Simulation summary

## OH-terminated amorphous SiO2 (4.1 OH nm⁻²), C atom (in C3H8HfN; bonded to 2 H, N and C) of the adsorbed product of the step O-H* + (O)2Hf(NEtMe)2* → (O)3Hf(NEtMe)* + HNEtMe (earlier: Hf(NEtMe)4 binds at O-H and loses NEtMe as HNEtMe, then the grafted group loses NEtMe as HNEtMe to another O-H), adsorbate coverage of 0.69 per nm²
HSE06 ΔSCF on r2SCAN+rVV10 geometries results
remark: not checked against measurements; one small patch, and a learned potential made the glass; the surface is metastable, as it has a lower form; the product may have lower forms
C 1s XPS peak shift in binding energy, referenced to C with bonds to 2 H, N and C in Hf(NEtMe)4 vapour: 0.52 eV

## β-Si3N4 in P63/m, Al on Si's site next to C on Si's site, charge -1, atom: C with 4 N at 1.45 to 1.58 Å, part of the defect
PBEsol ΔSCF on r2SCAN geometries results
remark: such values missed their lab check
C 1s core-level binding energy shift relative to substitutional C on the Si site in charge state 0: -0.66 eV

## clean Mo(110) surface, C atom (in C4H10Al; bonded to 3 H and C; 3.3 Å above the adsorbate-free surface's top heavy atom) of reacted AlEt3 (split into C4H10Al (on Mo) and C2H5 (on Mo)), adsorbate coverage of 0.89 per nm²
PBEsol ΔSCF on r2SCAN+rVV10 geometries results
remark: not checked against measurements; other products may be lower
core-level C 1s binding-energy shift (relative to C bonded to 3 H and C in gaseous AlEt3, after adding the adsorbate-free surface's work function): -1.08 eV

## bare non-crystalline InGaZnO4, C atom (bonded to 2 H, C and Al, and to Zn of the surface) of intact adsorbed AlEt3, adsorbate coverage of 0.86 per nm²
HSE06 ΔSCF on r2SCAN+rVV10 geometries results
remark: not checked against measurements; one small patch, and a learned potential made the glass; at best metastable, as a reacted form is lower
XPS chemical shift of C 1s with respect to C bound to 2 H, C and Al in gaseous triethylaluminium: 0.85 eV

## Ru(0001) with a quarter monolayer of atomic oxygen adsorbed at hcp hollows in a (2×2) arrangement, C atom (bonded to H and 2 C, and to Ru of the surface; one of 6 alike) of intact adsorbed benzene, adsorbate coverage of 0.99 per nm²
PBEsol ΔSCF on r2SCAN+rVV10 geometries results
remark: not checked against measurements
core-level C 1s binding-energy shift (relative to C bonded to H and 2 C in gaseous C6H6, after adding the adsorbate-free surface's work function): -0.86 eV

## clean Ir(111) surface, C atom (in C4CrO4; bonded to O and Cr, and to Ir of the surface) of reacted Cr(CO)6 (split into C4CrO4 (on Ir) and 2 × CO (on Ir)), adsorbate coverage of 0.98 per nm²
PBEsol ΔSCF on r2SCAN+rVV10 geometries results
remark: not checked against measurements; other products may be lower
XPS chemical shift of C 1s vs. C bonded to O and Cr in the free Cr(CO)6 molecule, corrected by adding the adsorbate-free surface's work function: -2.50 eV

## clean α-Al2O3(0001) surface, C atom (bonded to 2 H, N and C; one of 4 alike) of intact adsorbed Zr(NEtMe)4, adsorbate coverage of 0.73 per nm²
HSE06 ΔSCF on r2SCAN+rVV10 geometries results
remark: not checked against measurements
core-level C 1s binding-energy shift (relative to C bonded to 2 H, N and C in gaseous Zr(NEtMe)4): -0.21 eV

## cubic BN, vacancy–C defect pair (Va_N–C_N), charge +2, atom: C with 4 B at 1.48 to 1.64 Å, part of the defect
HSE06 ΔSCF on r2SCAN geometries results
remark: such values missed their lab check
C 1s core-level binding energy shift relative to substitutional C on the N site in charge state -1: 2.53 eV

## clean NiSi(010) (Pnma setting, b the shortest axis), C atom (in CH3; bonded to 3 H, and to Si of the surface) of reacted ZnMe2 (split into CH3Zn (on Ni and Si) and CH3 (on Si)), adsorbate coverage of 0.89 per nm²
PBEsol ΔSCF on r2SCAN+rVV10 geometries results
remark: not checked against measurements; the thin slab distorts; the surface is metastable, as it has a lower form; other products may be lower
core-level C 1s binding-energy shift (relative to C bonded to 3 H and Zn in gaseous ZnMe2, after adding the adsorbate-free surface's work function): -1.38 eV

## bare Rh(111), C atom (in C4H13NSi2; bonded to 3 H and Si; one of 4 alike) of reacted SiMe3(NHSiMe3) (split into C4H13NSi2 (on Rh) and 2 × CH3 (on Rh)), coverage 1.01 per nm²
RPBE ΔSCF on r2SCAN+rVV10 geometries results
remark: not checked against measurements; other products may be lower; the hole is probably overscreened in this small cell
core-level C 1s binding-energy shift (relative to C bonded to 3 H and Si in gaseous SiMe3(NHSiMe3), after adding the adsorbate-free surface's work function): -0.31 eV

## hydroxyl-terminated hexagonal La2O3(0001) with a surface OH density of 10.0 nm⁻², C atom (in C6H16HfN2; bonded to 3 H and C; one of 2 alike) of the adsorbed product of the step O-H* + O-Hf(NEtMe)3* → (O)2Hf(NEtMe)2* + HNEtMe (earlier: Hf(NEtMe)4 binds at O-H and loses NEtMe as HNEtMe), adsorbate coverage of 0.83 per nm²
r2SCAN ΔSCF on r2SCAN+rVV10 geometries results
remark: not checked against measurements; one of several forms of this termination; the surface is metastable, as it has a lower form; the product may have lower forms; a little less sure, as it converged slowly
C 1s CLS (ref.: C bonded to 3 H and 1 C in gaseous Hf(NMeEt)4): -1.52 eV
final-state (screening) part of the C 1s shift (relative to C bonded to 3 H and C in gaseous Hf(NEtMe)4): -0.84 eV

## hydroxylated monoclinic HfO2 (-111) facet with 2.3 terminal OH and 2.3 μ-OH groups per nm², C atom (bonded to 2 C and N) of intact adsorbed aniline, adsorbate coverage of 0.76 per nm²
r2SCAN ΔSCF on r2SCAN+rVV10 geometries results
remark: not checked against measurements
C 1s binding energy minus that of C attached to N and 2 C in gas-phase C₆H₅NH₂: -0.25 eV
initial-state part of the C 1s shift (relative to C bonded to N and 2 C in gaseous aniline): 0.89 eV
final-state (screening) part of the C 1s shift (relative to C bonded to N and 2 C in gaseous aniline): -1.14 eV